Computed values

At the DFT (PBE) level, cubic double perovskite Cs2NaBiI6 (ε_biax = -1.5% in the (111) plane) (remark: doubtful) shows an electron band mass of 0.33 m₀. At the SCAN level, SnTe2 (tin ditelluride) [P-3m1] shows a calculated energy gap of 0.00 eV.